Simulation summary

With r²SCAN, we obtain for the (11-20) facet of rhombohedral perovskite LaNiO3 (5.4 Å film) an electron affinity (EA) of 5.7 eV.
Calculations on MgCdCu3Si (#186) with MACE-MPA-0 (machine-learned potential) yield a cell volume per atom of 15 Å³/atom.
Calculations on the point defect Ir(Ca) in ilmenite-type CaSnO3 (1 in 8) with MS-PBEl (remark: doubtful: it includes the strain energy of another functional's geometry) yield a substitution energy E_sub of 9.2 eV.
With PBEsol, we obtain for the neutral point defect H(i) in gillardite (H6Cu3NiO6Cl2) (36-atom cell, from the pure elements) (remark: doubtful: the cells may be in different spin or electronic states, so their differences needn't come from the stated change) a defect formation enthalpy ΔHf of -0.1 eV.
With r2SCAN+D4, we obtain for the neutral point defect I(Zn) in ZnSbI (#63) (30-atom cell, from the pure elements) a defect formation enthalpy ΔHf of 1.8 eV.
Calculations on a neutral As vacancy (site 8 of 8) in In5Al3As8 (Pm) (32-atom cell, from the pure elements) with PET-OMat-S (machine-learned potential) yield a defect formation enthalpy ΔHf of 2.6 eV.
Calculations on the (101) surface of RhCo (I41/amd) (13.0 Å film) with BLYP yield a theoretical energy gap of 0.0 eV.
Calculations on BaSrTe2 (#160) with PBEsol yield a C13 of 21.13 GPa, a C33 of 67.57 GPa, a C44 of 21.87 GPa, a VRH Poisson's ratio of 0.275, a longitudinal sound velocity vl (polycrystalline) of 3.316 km s⁻¹ and a transverse acoustic velocity vT in polycrystalline form of 1.848 km s⁻¹.
Calculations on SrCaZnN2 (#107) with HSE06 yield a cell volume per atom of 18 Å³/atom.
Calculations on the point defect Sc(Cu) in CuBC4N4 (#215) (1 in 4) with r²SCAN yield a total magnetic moment per cell of 2 μB and a largest local magnetic moment (spin contribution) of 0.551 μB.
With PBEsol, we obtain for the (0 1 0) facet of Sr3Cu2O5 (#71) (7.8 Å film) (remark: doubtful: the gap is so narrow that the bands may be crossed or inverted) a theoretical energy gap of 0.1 eV.
With HSE06, we obtain for Pb substituting for In in InAlS2 (Pnma) (6.25% Pb) a theoretical width of the largest electronic gap close to EF of 1.086 eV and a theoretical occupied-unoccupied gap of 0.000 eV.
Calculations on CsNa2F3 (#71) with r2SCAN+SOC yield an electron effective mass of 0.52 m_e.
Calculations on the (0 1 0) facet of BaCuBiTe3 (#11) (13.2 Å film) with HLE16 yield an electron affinity (EA) of 4.2 eV.
Calculations on TaNb2Mn3 (#123) with PET-OMat-S (machine-learned potential) yield a Hill shear modulus of 94.28 GPa, an E_VRH of 246.8 GPa, a C11 of 402.1 GPa, a C12 of 122.7 GPa, a C13 of 122.4 GPa and a C33 of 400.2 GPa.
Calculations on a neutral Ba vacancy in BaSrMg2Si2 (P4mm) (24-atom cell, from the pure elements) with HSE06 (remark: doubtful: it includes the strain energy of another functional's geometry) yield a defect formation enthalpy ΔHf of 3.0 eV.